Relaxed structures from a DFT study of these cases:
- bulk wurtzite Zn0.67Mg0.33O; ordered alloy with zigzag chains of the rarer cation, stress-free
- bulk AlB2-type ZrB2; stress-free
- a shorted capacitor of wurtzite Zn0.67Mg0.33O (0001) between B-ended ZrB2(0001) electrodes; 8 cation planes thick, ordered alloy with zigzag chains of the rarer cation, AlB2-type ZrB2 strained to fit the film, abrupt single-domain model

They can include metastable forms, forms that only their symmetry keeps from distorting, and reference structures, such as a clean host or a free molecule. Many lattices were held, and may come from another functional. Learned potentials proposed many of the starting structures, and made any amorphous part.

A periodic stack of film and electrode (24 B, 8 Mg, 24 O, 16 Zn and 9 Zr atoms), relaxed in r2SCAN+rVV10 with its third lattice vector free:
81
Lattice="5.6074 0 0 -2.8037 4.8578 0 0.107 3.1804 33.3095" pbc="T T T"
O 2.82 4.86 1.83
O 2.799 1.612 1.897
O -0.005 3.252 1.896
Zn 4.683 1.607 2.55
Zn 1.879 3.255 2.552
Mg -0.945 4.86 2.558
O 4.678 1.602 4.496
O 1.875 3.248 4.497
O -0.956 4.854 4.5
Zn 2.8 1.616 5.152
Zn -0.004 3.235 5.15
Mg 2.799 4.854 5.173
O 2.822 1.6 7.105
O 0.019 3.232 7.103
O 2.836 4.846 7.116
Zn 4.696 1.61 7.765
Zn 1.892 3.225 7.764
Mg -0.906 4.843 7.759
O 4.69 1.597 9.718
O 1.886 3.228 9.717
O -0.932 4.841 9.708
Zn 2.814 1.6 10.368
Zn 0.01 3.226 10.369
Mg 2.816 4.841 10.366
O 2.833 1.586 12.321
O 0.028 3.227 12.322
O 2.854 4.835 12.317
Zn 4.71 1.596 12.964
Zn 1.906 3.216 12.964
Mg -0.897 4.836 12.988
O 4.695 1.591 14.916
O 1.891 3.221 14.916
O -0.927 4.835 14.945
Zn 2.828 1.608 15.581
Zn 0.024 3.204 15.58
Mg 2.805 4.835 15.575
O 0.056 3.201 17.532
O 2.833 4.836 17.52
O 0.055 6.47 17.532
Mg -0.894 4.836 18.122
Zn 1.92 3.225 18.274
Zn 1.919 6.449 18.274
B 1.974 3.193 20.472
B 3.85 3.198 20.458
B -0.829 4.813 20.514
B 1.033 4.811 20.455
B -1.757 6.424 20.459
B 1.974 6.432 20.472
Zr 0.105 3.192 22.167
Zr 2.904 4.814 22.165
Zr 0.105 6.436 22.167
B 1.973 3.196 23.916
B 3.844 3.193 23.894
B -0.831 4.815 23.917
B 1.039 4.812 23.893
B -1.764 6.431 23.893
B 1.973 6.434 23.916
Zr 0.104 3.194 25.654
Zr 2.907 4.814 25.654
Zr 0.104 6.433 25.654
B 1.971 3.195 27.43
B 3.842 3.194 27.383
B -0.832 4.815 27.43
B 1.038 4.813 27.383
B -1.766 6.432 27.383
B 1.972 6.434 27.43
Zr 0.102 3.195 29.234
Zr 2.905 4.815 29.235
Zr 0.102 6.434 29.235
B 3.841 3.195 30.619
B 1.035 4.813 30.619
B -1.769 6.435 30.619
B 1.977 3.196 31.047
B -0.837 4.821 31.045
B 1.966 6.428 31.043
O 1.981 3.195 32.603
O -0.84 4.825 32.599
O 1.962 6.421 32.598
Mg 0.094 3.193 33.187
Zn 2.906 4.82 33.276
Zn 0.101 6.431 33.276
